Simulation summary

crystal; symmetry; system; method; remark; result
cubic AlNi; Pm-3m; vacancy-mediated migration of Mn, substitutional on the Al site, paired with V_Al; DFT-r2SCAN; "not checked against measurements; activation energies built on it missed their lab check"; "3D migration barrier 2.15 eV; peak energy of the highest impurity–vacancy exchange step, measured from the most strongly bound impurity–vacancy pair 2.15 eV"
bilayer of WSSe (Se-W-S from the bottom) on MoSe2 with its upper layer shifted 5/12 of the cell's long diagonal from AbA AcA stacking; -; sites lettered from the bottom, anions in capitals, strained to a common lattice, AbA BaB is at 1/3; r²SCAN+rVV10; not checked against measurements; "total energy relative to the AbA BaB configuration 10.48 meV per unit cell; interlayer spacing d (between the facing atomic planes) 3.340 angstrom; potential step (top vacuum minus bottom vacuum) -672.0 mV"
clean Al(111) surface; -; band of the symmetric Hf-Cl stretch of Cl bonded to Hf (one mode per cell) at the reacting site after the step HfCl4 → HfCl3* + Cl*, cell area 1.1 nm²; r²SCAN+rVV10; "such values missed their lab check in r2SCAN+rVV10; the product may have lower forms"; harmonic vibrational frequency 356 cm⁻¹
gaseous Mo(EtCp)2H2; -; name: bis(ethylcyclopentadienyl)dihydridomolybdenum; B2GP-PLYP-D3(BJ)//ωB97X-D3(BJ); "not checked against measurements; the ion is at best metastable"; "adiabatic electron affinity -0.72 eV; vertical photodetachment energy of the anion 0.51 eV"
amorphous oxide with a metal composition of In:Ga:Zn = 2:2:1; -; 28 Ga atoms, undefected host, quenched structure no. 7; DFT-r2SCAN; "not checked against measurements; a learned potential made the glass"; "initial-state Ga 1s core-electron binding energy (CEBE) relative to the mean of all Ga atoms, averaged across the 18 with bonds to 4 O 0.11 eV; initial-state Ga 1s core-electron binding energy (CEBE) relative to the mean of all Ga atoms, averaged across the 9 with bonds to 5 O -0.19 eV"
Ca:ZrO2 in the antipolar Pbca phase, 3.12 cation% Ca, with compensating V_O on 1.56% of O sites; -; coherent with the (111) plane of the polar phase at +2% biaxial strain, in its own most stable orientation, one SQS supercell (Zr31CaO63); r²SCAN+rVV10; not checked against measurements; "min(a_pc, b_pc, c_pc) 5.094 angstrom; intermediate pseudo-cubic cell parameter 5.140 angstrom; longest pseudocubic lattice parameter 5.314 angstrom"
orthorhombic Au3Hf; Pmmn; r2SCAN-relaxed structure, a < c < b; DFT-HSE06; -; average carrier speed at the Fermi level 7.50 ×10⁵ m/s
SiO2 on (111) silicon; -; "Si dangling bond (backed by three O) (charge 0; spin moment 1 μB; 4.8 Å into the amorphous SiO2 from the interface; nearest its centre are Si at 0.0 Å, O at 1.6 Å and O at 1.6 Å) in a stack"; PBEsol on HSE06 geometries; "atoms' shifts narrowly missed their lab check; one small model of the interface"; "defect-induced O 1s BE shift without final-state effects (mean of 2 atoms 3.7 Å from the defect center) 0.00 eV; defect-induced O 1s BE shift without final-state effects (mean of 3 atoms 3.8 Å from the defect center) 0.00 eV; initial-state shift in the 2p binding energy of one silicon atom caused by the defect centered 3.8 Å away 0.00 eV; initial-state shift in the 1s binding energy of one oxygen atom caused by the defect centered 3.9 Å away 0.01 eV"
(2×1)-reconstructed Si(100) carrying one H on every dimer atom; -; etch step (*Si)2(*SiH)SiF + H2O2(g) → (*Si)2SiF(OH) + *SiH(OH) (H2O2 breaking the Si-Si dimer bond), 1.18 nm² surface cell; HSE06-D3(BJ)//r²SCAN+rVV10 with a CCSD(T) cluster correction; "r2SCAN+rVV10 missed its lab check on barriers; a higher saddle may lie on the way; a lower path may exist; a structure isn't fully relaxed; other bonds change too"; ΔE‡ from an intermediate 2.08 eV
α-cristobalite SiO2(101) with 4.9 single silanols per nm²; -; "reaction O-H* + O-AlCl2* → (O)2AlCl* + HCl (later ligand exchange; following O-H* + AlCl3 → O-AlCl2* + HCl; the grafted Al is bonded to one O and one OH of the surface), 1.63 nm² cell"; HSE06-D3(BJ)//r²SCAN+rVV10; "r2SCAN+rVV10 missed its lab check on barriers; a lower path may exist"; "E_a 1.30 eV; reverse barrier from the adsorbed products 0.04 eV; maximum uphill energy along the full pathway through desorption, from any state to any later one 1.50 eV"
the reaction CCN* → C2* + N* on Si-terminated tetragonal MoSi2(112); -; -; harmonic transition-state theory on optB88-vdW//rev-vdW-DF2; "the same calculation in rev-vdW-DF2 missed its lab check on barriers; the surface itself rearranges; a much lower path may exist"; base-10 logarithm of the per-site reverse rate constant in s⁻¹ at 300 °C and unit coverages 0.8
graphite(0001) surface; -; one impact of a neutral 5 eV Ar atom, configuration of maximum force on the projectile, approach at 60° from perpendicular, extrapolated incoming path passing two first-layer C atoms at 1.79 and 1.37 Å, target temperature 0 K; r²SCAN molecular dynamics; one trajectory, not a mean; "force F exerted on the projectile 3.4 eV/Å; projectile–C nearest-neighbor distance 2.53 angstrom; depth of the incident particle beneath the highest host atom (negative when above) -2.27 angstrom"
Rh; Fm-3m; N trapped at a vacancy, vacancies in equilibrium, under 1 bar each of NH3 and H2, if no compound forms; r²SCAN+rVV10 on rescaled r²SCAN geometries; not checked against measurements; "log₁₀ solubility of N (N/host atomic ratio) at 100 °C -43.9; log₁₀ solubility of N (N/host atomic ratio) at 400 °C -23.4; log₁₀ solubility of N (N/host atomic ratio) at 800 °C -13.7"
gaseous Si(SiH3)⁻; -; triplet, anion of: (silyl)silicon; ωB97X-D3(BJ); -; d(Si–Si) 2.341 angstrom
isolated system of one neutral helium atom and one neutral tellurium atom; -; lowest-energy electronic solution found, vs. two non-interacting atoms; scalar-relativistic CCSD(T); not checked against measurements; "V(r = 2.4 Å) 0.344 eV; V(r = 2.6 Å) 0.176 eV; V(r = 2.8 Å) 0.085 eV; V(r = 3 Å) 0.038 eV"
gas-phase dissociative electron attachment e⁻ + AlMe2(OCH2CF3) → AlMe(OCH2CF3)⁻ + CH3; -; -; PBE0-D3(BJ)//ωB97X-D3(BJ); not checked against measurements; E_th (thermochemical, 0 K) 2.05 eV
gaseous NbMe2; -; name: dimethylniobium; binary-encounter-Bethe (BEB) theory on Hartree-Fock orbitals with an ωB97M-V threshold; "not checked against measurements; Hartree-Fock's electronic state may differ from DFT's"; "rate coefficient for ionization by electron impact (Maxwell–Boltzmann distribution, k_BT_e = 2 eV) 1e-15 m³/s; rate coefficient for ionization by electron impact (Maxwell–Boltzmann distribution, k_BT_e = 3 eV) 5.4e-15 m³/s; rate coefficient for ionization by electron impact (Maxwell–Boltzmann distribution, k_BT_e = 5 eV) 2.6e-14 m³/s; rate coefficient for ionization by electron impact (Maxwell–Boltzmann distribution, k_BT_e = 10 eV) 1.1e-13 m³/s"
isolated system of one neutral sulfur atom and one neutral arsenic atom; -; lowest-energy electronic solution found, head-on encounter, energy as E_CM; scalar-relativistic MP2; not checked against measurements; "r_min at 1 eV 1.599 angstrom; r_min at 3 eV 1.543 angstrom; r_min at 10 eV 1.419 angstrom; r_min at 30 eV 1.236 angstrom; r_min at 100 eV 0.969 angstrom; r_min at 300 eV 0.722 angstrom"
one layer of pseudomorphic Al on Cu(111); -; -; DFT-PBEsol; the added element's arrangement is assumed; E_vac − E_F 4.0 eV
surface reaction CH2C(ads) + O(ads) → CHC(ads) + OH(ads) on Ir(111); -; -; rev-vdW-DF2; this method missed its lab check; activation barrier with respect to the separately adsorbed reactants 1.61 eV
ZnO, layered hexagonal, buckling suppressed by constraint, Be dopant on 4.17% of cation sites; -; zero pressure, one Zn46Be2O48 SQS; DFT-PBEsol; not checked against measurements; "a-axis lattice parameter 3.374 angstrom; lattice constant c 4.520 angstrom"
a-InGaZnO4 at a low density of 5.53 g/cm³; -; "H atom (neighbours Ga at 1.54 Å (which has 3 O); nearest O at 2.76 and 2.80 Å) at an O vacancy holding one H (charge 0; as H on metal; the missing O was bonded to 3 In and 1 Ga; nearest metals Ga at 1.9 Å, In at 2.6 Å, In at 2.6 Å, In at 3.2 Å and Ga at 3.2 Å)"; DFT-r2SCAN; "a learned potential made the glass; this form is never the stable one in HSE06"; s-channel spin population in the atom's projector augmented-wave sphere 0.006 electrons
P21/c monoclinic phase of ZrO2 with Ge dopants on 3.12% of cation sites and Ti co-dopants on 3.12%; -; zero pressure, one Zr30GeTiO64 SQS; r²SCAN+rVV10; -; "β 99.0 degrees; unit-cell volume per cation site 34.84 Å³"
triclinic MoCl5; P-1; -; RPBE//rev-vdW-DF2; "not checked against measurements; has imaginary modes; open d shells are described poorly without a U"; "G_f at 200 °C vs. solid Mo and Cl2 gas at 1 bar (harmonic) -0.419 eV per atom; G_f at 300 °C vs. solid Mo and Cl2 gas at 1 bar (harmonic) -0.357 eV per atom; G_f at 400 °C vs. solid Mo and Cl2 gas at 1 bar (harmonic) -0.297 eV per atom"
amorphous oxide with a metal composition of In:Ga:Zn = 1:3:2; -; "O atom (neighbours Ga at 1.83 Å (which has 5 O), Ga at 1.83 Å (3 O), Zn at 1.90 Å (4 O); 2.94 Å from the defect) at an O vacancy (charge +1; the missing O was bonded to 3 Ga; nearest metals Ga at 1.7 Å, Ga at 1.8 Å, Ga at 1.9 Å, Zn at 3.5 Å and Zn at 3.5 Å)"; DFT-r2SCAN; "a learned potential made the glass; this form is never the stable one in HSE06"; "s-channel spin population in the atom's projector augmented-wave sphere 0.006 electrons; p-orbital spin population in the atom's PAW sphere 0.050 electrons"
the gas-phase dissociative ionization e⁻ + HfF2(NMe2)2 → HfF(NMe2)2⁺ + F + 2 e⁻; -; -; ωB97M-V//ωB97X-D3(BJ); not checked against measurements; E_th (thermochemical, 0 K) 12.96 eV
h-BN; -; H_{i}-V_{B} associate, at the measured lattice, charge 0, spin 1, about C2v symmetry, nucleus: B with 3 N at 1.40 to 1.45 Å, 1.4 Å from the atom with the most spin, mean of 2 alike, the lower in isotropic coupling's size of 2 such; r²SCAN on HSE06 geometries; -; "C_Q(¹¹B) 3.51 MHz; spin density integrated over the atom's Voronoi cell -0.001 electrons"
gaseous HfF2(NH3)⁻; -; in loosely held pieces, anion of: amminedifluorohafnium; ωB97M-V//ωB97X-D3(BJ); -; lowest-energy spin multiplicity 2
gas-phase dissociation ZnMe(vinyl)⁺ → Zn(vinyl) + CH3⁺; -; -; ωB97M-V//ωB97X-D3(BJ); not checked against measurements; energy of dissociation at 0 K 4.01 eV
gaseous SiF2(NH2)2; -; name: diaminodifluorosilane; r²SCAN-D4//ωB97X-D3(BJ); not checked against measurements; "vertical ionization energy 10.16 eV; adiabatic IE 9.26 eV"
amorphous In-Ga-Zn oxide (In:Ga:Zn = 1:3:6); -; "Zn atom (neighbours O at 1.91, 2.04 and 2.08 Å; nearest metal Zn at 2.58 Å; 2.01 Å from the defect) with the most spin in its sphere at an O vacancy holding one H (charge 0; as H on metal; the missing O was bonded to 4 Zn; nearest metals Zn at 2.0 Å, Zn at 2.0 Å, Zn at 2.0 Å, Zn at 2.2 Å and Zn at 3.2 Å)"; HSE06 on r²SCAN geometries; "a learned potential made the glass; it may ionize in a larger cell; this form is never the stable one in HSE06"; "s-channel spin population in the atom's projector augmented-wave sphere 0.096 electrons; p-orbital spin population in the atom's PAW sphere 0.065 electrons; d-projected spin population within the atomic PAW sphere 0.003 electrons"
4H-SiC; -; V_{Si}, 4H polytype, charge -2, spin 1, on the quasi-cubic site of Si, about Cs symmetry, nucleus: C with 3 Si at 1.83 Å, with the most spin; DD-PBE0 on HSE06 geometries; not fully relaxed; "isotropic HFCC for ¹³C 55.3 MHz; ¹³C anisotropic hyperfine parameter b (A∥ = a + 2b) 25.0 MHz; spin density integrated over the atom's Voronoi cell 0.574 electrons"